DFT results

Nb6CuP2 (#189), using the Zr6CuP2 cell parameters by r²SCAN -> density of states N(E) averaged over approximately EF ± 0.2 eV 0.950 states/eV per atom
Na2Sc2As2O (#139), uniaxially strained by +2.4% along [001] by v2-sregTM -> density of states N(E) averaged over approximately EF ± 0.2 eV 0.081 states/eV per atom
Hf3Cr2C2N3 (R3m) by r²SCAN -> density of states N(E) averaged over approximately EF ± 0.2 eV 0.349 states/eV per atom, degree of spin polarisation around EF 24.96 %, largest local spin magnetic moment μ_spin 2.398 Bohr magnetons
Co3Zn2Sn (#164) by LDA -> density of states N(E) averaged over approximately EF ± 0.2 eV 0.495 states/eV per atom
TiNbN (#129), using the ZrNbN cell parameters by r²SCAN -> density of states N(E) averaged over approximately EF ± 0.2 eV 0.522 states/eV per atom, VRH shear modulus G 62.47 GPa, modulus of elasticity (Hill average) 160.0 GPa, elastic tensor component C11 188.0 GPa, elastic tensor component C12 41.03 GPa, elastic tensor component C13 104.5 GPa
Ga2STe2 (#166), using the Sb2STe2 cell parameters by r²SCAN -> density of states N(E) averaged over approximately EF ± 0.2 eV 0.423 states/eV per atom
D022-TiNi3 by r²SCAN -> density of states N(E) averaged over approximately EF ± 0.2 eV 0.716 states/eV per atom, Fermi velocity averaged over the Fermi surface 2.397 10⁵ m/s
NbTiIr6 (P-6m2) by LDA -> density of states N(E) averaged over approximately EF ± 0.2 eV 0.579 states/eV per atom
La2Ni4Al3Si (#115), using the La2Pd4Al3Si cell parameters by rVV10 (remark: doubtful) -> density of states N(E) averaged over approximately EF ± 0.2 eV 0.755 states/eV per atom
SnPtS2Te2 (#10), (001) biaxial strain, ε∥ = +2.4%, ε⊥ = 0 by rev-vdW-DF2 -> density of states N(E) averaged over approximately EF ± 0.2 eV 0.192 states/eV per atom, total energy per atom referenced to zero strain 7.920 meV atom⁻¹, ⟨σ∥⟩ (tension positive) 2.058 GPa
NbMoCu3Al3 (#25), +2.4% [001] uniaxial strain, lateral dimensions fixed by HSE -> density of states N(E) averaged over approximately EF ± 0.2 eV 0.358 states/eV per atom
YAu4Ga (#65) by r²SCAN -> density of states N(E) averaged over approximately EF ± 0.2 eV 0.441 states/eV per atom, VRH shear modulus G 29.21 GPa, modulus of elasticity (Hill average) 81.30 GPa, polycrystalline Poisson's ratio ν (Hill average) 0.392, longitudinal acoustic velocity (polycrystalline average) 3.501 km/s, aggregate shear-wave velocity VS 1.477 km/s